## CdO [Pm-3n]
HSE06 results
computed smallest valence-to-conduction band gap at the same k-point: 1.527 eV
expt.: CdO (Fm-3m): smallest direct gap 2.29 eV (polycrystal, optical, degenerate n-type, annealed at 1000 C, Burstein-shifted, photocurrent spectroscopy)

## orthorhombic YScPdZn [Amm2, no. 38]
GGA-PBEsol results
bulk modulus B: 82 GPa

## SrAuH3 [R3m]
r2SCAN+rVV10 results
me*: 0.30 m_e

## Pb2SSe2Te [P3m1]
HSE06 results
average DOS within approximately ±0.2 eV of the Fermi level: 0.124 states/eV per atom

## monoclinic Ag2CdSiSeTe3 [Cm, no. 8], (100) biaxial strain, ε = -3.6%
HISS results
V/N: 28.6 Å³/atom

## Ba2ZrPdO6 [Fm-3m]
rSCAN results
directionally averaged hole effective mass (harmonic mean): 2.601 m_e

## WTiRu2C4 [Pmm2]
GGA-PBEsol results
bulk modulus B: 347 GPa

## triclinic Cs2Sb2STe3 [P1, no. 1]
GGA-PBEsol results
bulk modulus B: 11 GPa

## tetragonal CaCu2P [I-4m2, no. 119]
r²SCAN results
lowest zone-centre optic mode frequency (negative when imaginary): 108.2 1/cm

## orthorhombic ordered InAs0.8Sb0.2 [Imm2, no. 44]
HISS results
me*: 0.04 m_e

## cubic TiMn2Ga [Fm-3m, no. 225], (001) biaxial strain, ε = -2.4%
PBEsol+DMFT results
highest long-lived on-site d-electron moment in the paramagnetic (PM) phase: 1.929 μB
maximum short-time (τ = 0) d-shell moment: 2.672 μB
m*/m_band: 3.861

## rhombohedral ordered Ge0.375Si0.625 [R3m, no. 160]
HISS+SOC results
computed E_gap: 1.17 eV